DFT results

* C3H9BF3P (space group P2_1/m): r2SCAN+rVV10 electron band mass 1.60 mₑ
* KZn(HPO4)(H2PO4)·H2O (space group P-1): r²SCAN electron band mass 0.54 mₑ
* C22H16Ag4N14O12 (space group P-1): r2SCAN+rVV10 electron band mass 5.00 mₑ
* Br6 Fr2 W1 (space group Fm-3m): r2SCAN+U+rVV10 electron band mass 14.00 mₑ
* Cu2 F7 Li3 (space group Cmc2_1): r²SCAN electron band mass 19.00 mₑ
* ordered Sn0.5Ge0.5Te (space group Pm): r2SCAN+rVV10 electron band mass 0.20 mₑ
* C1 K1 O5 Pu1 (space group P6_3/mmc): r²SCAN electron band mass 9.90 mₑ
* CaY2Se4 (space group P2/m): r2SCAN+rVV10 electron band mass 0.44 mₑ